Calculated properties

Crystal; Symmetry; Case; Method; Remark; Result
4H-SiC; -; Cu_{Si}, 4H polytype, charge -1, spin 1, on the hexagonal site of Si, about C3v symmetry, nucleus: C with 4 Si at 1.88 to 1.89 Å, 4.8 Å from the atom with the most spin, mean of 3 alike; HSE06 hybrid DFT; not fully relaxed; "isotropic ¹³C hyperfine coupling a 2.61 MHz; axial ¹³C hyperfine coupling b (A∥ = a + 2b) 0.89 MHz; net spin on the atom (in its Voronoi cell) 0.014 electrons; net s spin on the atom (in its PAW sphere) 0.001 electrons; net p spin on the atom (in its PAW sphere) 0.008 electrons"
C; Fd3̄m, #227; F_{C}, charge +2, spin 1/2, about C3v symmetry, nucleus: C with 4 C at 1.53 to 1.57 Å, 2.31 Å from the atom with the most spin, mean of 6 alike; r²SCAN on HSE06 geometries; in a test radical the isotropic part was over 25% off the all-electron value; "isotropic ¹³C hyperfine coupling a 15.6 MHz; axial ¹³C hyperfine coupling b (A∥ = a + 2b) 1.24 MHz"